Computed values

Si₂N₂O in Cmc2₁, Si-site Al neighboring a vacancy on the N sublattice (Al_Si–V_N), charge +1, spin 1/2, about C1 symmetry, nucleus: Al with 1 O at 1.67 Å and 2 N at 1.78 Å, part of the defect, 3.67 Å from the atom with the most spin
functional: r2SCAN on HSE06 geometries
remark: this charge is never the stable one; not fully relaxed; the isotropic part lacks core polarization
isotropic ²⁷Al hyperfine coupling a: -1.45 MHz
axial ²⁷Al hyperfine coupling b (A∥ = a + 2b): 0.34 MHz

amorphous Ga₂O₃, H atom (of a hydroxyl; nearest O at 0.981 and 1.85 Å; its O has Ga at 1.92 Å (which has 4 O), Ga at 2.06 Å (5 O)) at interstitial H (charge -1; as a hydroxyl; nearest metals Ga at 2.4 Å, Ga at 2.5 Å, Ga at 2.5 Å, Ga at 2.6 Å and Ga at 2.9 Å)
functional: LAK on r2SCAN geometries
remark: such values missed their lab check, which had only other elements; a learned potential made the glass; metals trap two of the electrons, and in HSE06 such forms are almost never as stable as charge +1
quadrupole coupling C_Q of ²H: 0.239 MHz
field-gradient asymmetry η: 0.05

free-standing ZrO₂ slab (parent phase: tetragonal P42/nmc, orientation: (100), cation layers: 7), indexed on a 3.6 × 3.6 × 5.2 Å cell, bare
functional: HSE06 on r2SCAN+rVV10 geometries
remark: not checked against measurements
surface energy (mean of both faces): 1.39 J/m2
energy relative to the bulk monoclinic (P21/c) phase: 557.5 meV per cation
energy of the crystal that it was cut from relative to the bulk monoclinic (P21/c) phase: 95.3 meV per cation
magnitude of the difference between its faces' vacuum levels: 0.01 eV

Ru(0001)-(2×2) with 0.25 ML of O in hcp sites, C atom (bonded to H, 2 C and Co; one of 5 alike) of intact adsorbed CoCp(CO)2, coverage 0.99 per nm²
functional: r2SCAN ΔSCF on r2SCAN+rVV10 geometries
remark: not checked against measurements
core-level C 1s binding-energy shift (relative to C bonded to H, 2 C and Co in gaseous CoCp(CO)2, after adding the adsorbate-free surface's work function): -1.12 eV
initial-state part of the C 1s shift (relative to C bonded to H, 2 C and Co in gaseous CoCp(CO)2, after adding the adsorbate-free surface's work function): 1.08 eV
final-state (screening) part of the C 1s shift (relative to C bonded to H, 2 C and Co in gaseous CoCp(CO)2, after adding the adsorbate-free surface's work function): -2.20 eV

clean wurtzite ZnO(10-10), surface Zn atom (bonded to 3 O, and to Cl of the adsorbate; level with the adsorbate-free surface's top heavy atom; one of 3 alike) beside the adsorbed product of the step MoO2Cl* → MoO2* + Cl* (earlier: MoO2Cl2 dissociates at its bond to Cl), coverage 0.75 per nm²
functional: PBEsol ΔSCF on r2SCAN+rVV10 geometries
remark: its lab check passed, but had no case like this; its calibration, in a metal, may not carry over; the product may have lower forms
core-level Zn 2p3/2 binding energy (from the vacuum level of the adsorbate-free surface, calibrated to one measured line): 1026.62 eV

amorphous Ga-Zn oxide (Ga:Zn = 1:2), O atom (bonded to 1 Ga and 3 Zn; 2.86 Å from the defect) at an O vacancy holding one H (charge -1; as H on metal; the missing O was bonded to 1 Ga and 3 Zn; nearest metals Zn at 1.5 Å, Zn at 1.6 Å, Zn at 1.8 Å, Zn at 2.0 Å and Zn at 3.3 Å)
functional: LAK on r2SCAN geometries
remark: such values missed their lab check; a learned potential made the glass; metals trap two of the electrons, and in HSE06 such forms are almost never as stable as charge +1
quadrupole coupling C_Q of ¹⁷O: 3.72 MHz

gaseous AlMe(OiPr), name: isopropoxo(methyl)aluminium
functional: PBE0-D3(BJ)//ωB97X-D3(BJ)
remark: not checked against measurements
vertical ionization energy: 7.26 eV
adiabatic ionization energy: 6.34 eV
vertical electron affinity: 0.72 eV
adiabatic electron affinity: 1.04 eV
anion vertical detachment energy: 1.29 eV

α-Al₂O₃ in R-3c, H interstitial neighboring a H interstitial (Hᵢ–Hᵢ), charge 0, Ci symmetry, atom: the other of the defect's two H, with 1 H as neighbours
functional: DFT-r2SCAN
on-site force constant (stiffest axis, with all other atoms held): 43.9 eV/Å²
on-site force constant (middle axis, with all other atoms held): 5.62 eV/Å²
on-site force constant (softest axis, with all other atoms held): 2.33 eV/Å²
harmonic zero-point energy with H less that with D: 83 meV

single Ru atom adsorbed on the Cu(100) surface at a biaxial tensile strain of 3%
functional: transition-state theory on RPBE with r2SCAN+rVV10's prefactor
remark: not checked against measurements; the adatom is metastable, as it's lower once it enters or rearranges the surface
rate per path of hopping in the easiest direction (25 °C): 0.027 s⁻¹
rate per path of hopping in the easiest direction (100 °C): 19 s⁻¹
rate per path of hopping in the easiest direction (250 °C): 33000 s⁻¹
rate per path of hopping in the easiest direction (400 °C): 2e+06 s⁻¹

amorphous InGaZnO₄, In atom (neighbours O at 2.11, 2.14, 2.15, 2.15, 2.18 and 2.34 Å; nearest metal Ga at 3.07 Å; 4.5 Å from the defect) at interstitial H (charge 0; as H on metal; nearest metals Zn at 1.7 Å, In at 2.1 Å, In at 2.7 Å, In at 3.1 Å and Ga at 3.3 Å)
functional: LAK on r2SCAN geometries
remark: a learned potential made the glass; the structure isn't a minimum in HSE06; this form is never the stable one in HSE06
net s spin on the atom (in its PAW sphere): -0.002 electrons
net p spin on the atom (in its PAW sphere): 0.002 electrons
net d spin on the atom (in its PAW sphere): 0.005 electrons

amorphous 3:1:2 indium-gallium-zinc oxide, Ga atom (bonded to 4 O; 3.64 Å from the defect) at an O vacancy (charge +2; the missing O was bonded to 2 In and 1 Zn; nearest metals Zn at 2.0 Å, In at 2.3 Å, In at 2.6 Å, Ga at 3.2 Å and Zn at 3.3 Å)
functional: LAK on r2SCAN geometries
remark: such values missed their lab check; a learned potential made the glass
quadrupole coupling C_Q of ⁷¹Ga: -12.4 MHz

addition MoOF₄(g) + H₂(g) → MoH(OH)F₄(g)
functional: r2SCAN-D4//ωB97X-D3(BJ)
remark: not checked against measurements
activation enthalpy at 298 K (from separated reactants, singlet path): 208.9 kJ/mol